Computed values

[r²SCAN+D3(BJ)] Ir₂AuZn₃ (space group P2/m): volume = 13.9 Å³ per atom
[DD-RSH-CAM] chalcopyrite CuAlSe₂: calculated widest gap near the Fermi level = 2.876 eV, calculated gap between filled and empty levels = 2.876 eV; vs measured: band gap = 2.67 eV (chalcopyrite)
[DFT-PBEsol] ScV₂(110) (space group I4/mmm), 6.7 Å film: work function = 4.08 eV
[DFT-PBEsol] Sr3AgIn (space group Cmcm): elastic Debye temperature = 166.1 K
[DFT-r2SCAN] AuSn4Sb2 (space group C2/m), (100) surface, 17.8 Å film: work function = 4.37 eV
[DFT-PBEsol] ilmenite-type ZnSiO3 (space group R-3), Cd substituting for Zn, 1 in 8: substitution energy = 1.16 eV
[BEEF-vdW] YPt2Al3 (space group P-3m1), neutral Pt vacancy, 54-atom cell, from the pure elements (remark: doubtful: it includes the strain energy of another functional's geometry): formation energy = 2.41 eV
[DFT-r2SCAN] ordered PbSnSe₀.₅Te₁.₅(100) (space group C2/m), 14.5 Å film: electron affinity = 4.05 eV
[DFT-r2SCAN] LaPd₄Sn₂(100) (space group P4₂/mnm), 4.0 Å film: work function = 4.39 eV
[DFT-HSE06] CoGaGe (space group F-43m) (remark: doubtful: it includes the strain energy of another functional's geometry): formation energy = 0.03 eV per atom
[rev-vdW-DF2] Pd₂P (space group Fm-3m) (remark: doubtful: it includes the strain energy of another functional's geometry): formation energy = -0.38 eV per atom
[DFT-PBEsol] MgHg₂Se₃(100) (space group Imm2), 10.8 Å film: ionization energy = 5.58 eV